Task: estimate the Boltzmann equation in r2SCAN+rVV10 result for MgAl2SiP4 (I-42m) (temperature: 300).
Answer: mean lattice thermal conductivity in r2SCAN with dispersion forces at 300 K 43.5 W/(m K), lattice thermal conductivity in its worst direction at 300 K by the Boltzmann equation in r2SCAN 43.06 W/(m K), ratio of the best direction's lattice thermal conductivity to the worst's at 300 K by the Boltzmann equation in r2SCAN 1.02, mean width of the phonons, as a share of their frequency, at 300 K by the Boltzmann equation in r2SCAN 0.40 % and share of the lattice thermal conductivity that is tunnelling between modes at 300 K by the Boltzmann equation in r2SCAN 0.37 %

Q: What does Boltzmann equation in r2SCAN+rVV10 give for ordered Hg0.5Zn0.5S (I-42d) (temperature: 300)?
A: The mean lattice thermal conductivity in r2SCAN with dispersion forces at 300 K is 1.09 W/(m K), the lattice thermal conductivity in its worst direction at 300 K by the Boltzmann equation in r2SCAN is 1.06 W/(m K), the ratio of the best direction's lattice thermal conductivity to the worst's at 300 K by the Boltzmann equation in r2SCAN is 1.08, the mean width of the phonons, as a share of their frequency, at 300 K by the Boltzmann equation in r2SCAN is 3.20 % and the share of the lattice thermal conductivity that is tunnelling between modes at 300 K by the Boltzmann equation in r2SCAN is 10.73 %.

Q: What does Boltzmann equation in r2SCAN+rVV10 give for WFeGe (F-43m) (temperature: 300)?
A: The mean lattice thermal conductivity in r2SCAN with dispersion forces at 300 K is 36.1 W/(m K), the lattice thermal conductivity in its worst direction at 300 K by the Boltzmann equation in r2SCAN is 36.13 W/(m K), the ratio of the best direction's lattice thermal conductivity to the worst's at 300 K by the Boltzmann equation in r2SCAN is 1.00, the mean width of the phonons, as a share of their frequency, at 300 K by the Boltzmann equation in r2SCAN is 0.41 % and the share of the lattice thermal conductivity that is tunnelling between modes at 300 K by the Boltzmann equation in r2SCAN is 0.13 %.

Q: What does Boltzmann equation in r2SCAN+rVV10 give for PtSnTe (Pca2_1) (temperature: 300)?
A: The mean lattice thermal conductivity in r2SCAN with dispersion forces at 300 K is 10.2 W/(m K), the lattice thermal conductivity in its worst direction at 300 K by the Boltzmann equation in r2SCAN is 9.28 W/(m K), the ratio of the best direction's lattice thermal conductivity to the worst's at 300 K by the Boltzmann equation in r2SCAN is 1.19, the mean width of the phonons, as a share of their frequency, at 300 K by the Boltzmann equation in r2SCAN is 0.34 % and the share of the lattice thermal conductivity that is tunnelling between modes at 300 K by the Boltzmann equation in r2SCAN is 0.63 %.

Task: estimate the Boltzmann equation in r2SCAN+rVV10 result for chalcopyrite magnesium silicon arsenide (temperature: 300).
Answer: mean lattice thermal conductivity in r2SCAN with dispersion forces at 300 K 19.7 W/(m K), lattice thermal conductivity in its worst direction at 300 K by the Boltzmann equation in r2SCAN 19.66 W/(m K), ratio of the best direction's lattice thermal conductivity to the worst's at 300 K by the Boltzmann equation in r2SCAN 1.01, mean width of the phonons, as a share of their frequency, at 300 K by the Boltzmann equation in r2SCAN 0.54 % and share of the lattice thermal conductivity that is tunnelling between modes at 300 K by the Boltzmann equation in r2SCAN 0.67 %

Task: estimate the Boltzmann equation in r2SCAN+rVV10 result for zincblende Ge0.5Si0.5 (temperature: 300).
Answer: mean lattice thermal conductivity in r2SCAN with dispersion forces at 300 K 136.5 W/(m K), lattice thermal conductivity in its worst direction at 300 K by the Boltzmann equation in r2SCAN 136.47 W/(m K), ratio of the best direction's lattice thermal conductivity to the worst's at 300 K by the Boltzmann equation in r2SCAN 1.00, mean width of the phonons, as a share of their frequency, at 300 K by the Boltzmann equation in r2SCAN 0.20 % and share of the lattice thermal conductivity that is tunnelling between modes at 300 K by the Boltzmann equation in r2SCAN 0.00 %

Q: What does Boltzmann equation in r2SCAN+rVV10 give for CuPt-ordered In2AsP (R3m) (temperature: 300)?
A: The mean lattice thermal conductivity in r2SCAN with dispersion forces at 300 K is 33.3 W/(m K), the lattice thermal conductivity in its worst direction at 300 K by the Boltzmann equation in r2SCAN is 32.94 W/(m K), the ratio of the best direction's lattice thermal conductivity to the worst's at 300 K by the Boltzmann equation in r2SCAN is 1.03, the mean width of the phonons, as a share of their frequency, at 300 K by the Boltzmann equation in r2SCAN is 0.80 % and the share of the lattice thermal conductivity that is tunnelling between modes at 300 K by the Boltzmann equation in r2SCAN is 0.00 %.

Task: estimate the Boltzmann equation in r2SCAN+rVV10 result for NaTlGa2Te3 (C2/m) (temperature: 300).
Answer: mean lattice thermal conductivity in r2SCAN with dispersion forces at 300 K 0.64 W/(m K), lattice thermal conductivity in its worst direction at 300 K by the Boltzmann equation in r2SCAN 0.54 W/(m K), ratio of the best direction's lattice thermal conductivity to the worst's at 300 K by the Boltzmann equation in r2SCAN 1.49, mean width of the phonons, as a share of their frequency, at 300 K by the Boltzmann equation in r2SCAN 5.61 % and share of the lattice thermal conductivity that is tunnelling between modes at 300 K by the Boltzmann equation in r2SCAN 22.00 %